Simulation summary

We ran r2SCAN+rVV10 on the (011) surface of Y6Ir5 in Immm and found that its surface energy is 1.68 J/m².
When GaAlSb2 in R3m is calculated with r2SCAN+rVV10 with the gap of HSE06, with independent particles, the film's extinction coefficient k at 365 nm is 1.54 and the film's refractive index n at 365 nm is 4.23.
When orthorhombic Ga₄Sc₃ in Immm is calculated with r2SCAN+rVV10, the volume is 18.4 Å³ per atom.
We ran r²SCAN on tetragonal Pb₄Pd₁₅Hf in P4/mmm and found that its resistivity at 300 K is 42.8 μΩ cm.
When the (110) face of inverse spinel nickel gallium oxide in Imma is calculated with r2SCAN+U, the surface energy is 1.61 J/m².
We ran r2SCAN with the gap of HSE06, with independent particles on TiO2(B) in C2/m and found that its film's extinction coefficient k at 532 nm is 0.00 and its film's refractive index n at 532 nm is 2.32.
When rhombohedral Hg₈Pr₃ in R3̄m is calculated with r2SCAN, with independent particles, the film's extinction coefficient k at 193 nm is 1.37, the film's refractive index n at 193 nm is 0.88 and the thickness for an optical density of 3 at 193 nm is 83 nm.
We ran r²SCAN on Ni2Ga3 in P-3m1 and found that its density is 7.98 g/cm³, its energy above competing phases is -36 meV/atom, its cohesive energy is 3.99 eV/atom and its states at Fermi level is 0.26 per eV per atom.
When the (332) face of tetragonal AlCuZr₄ in I422 is calculated with r²SCAN, the surface energy is 1.83 J/m².
We ran r2SCAN+rVV10 on triclinic stannous hydroxychloride in P1̄ and found that its density is 4.04 g/cm³, its energy above competing phases is 22 meV/atom and its cohesive energy is 3.71 eV/atom.
We ran TASK on orthorhombic silver sesquioxide in Fdd2 and found that its calculated excess of the least direct gap over the band gap in TASK is 0.18 eV.
We ran HSE06 on Ruddlesden-Popper Ba2SnO4 in I4/mmm and found that its lattice thermal conductivity in its best direction at 300 K by the Boltzmann equation in HSE06 is 5.83 W/(m K).